First-principles data

Crystal  Space group  Method  Result
(110) TiMoAl6 surface  #123  DFT-r2SCAN  specific surface energy 1.8 J/m^2
YMg2Cr3S8  R-3m  DFT-r2SCAN  volumetric mass density 3.23 g/cc; decomposition energy ΔEd (compound minus competing phases) 53 meV per atom; cohesive energy of the solid 4.41 eV atom⁻¹
Mn5O8  #12  DFT-r2SCAN  magnetic moment per atom 0.0 Bohr magnetons per atom
Hf3CS3  #160  r2SCAN, with independent particles  extinction coefficient k of the film at 365 nm 1.54; thin-film refractive index (n) at λ = 365 nm 2.56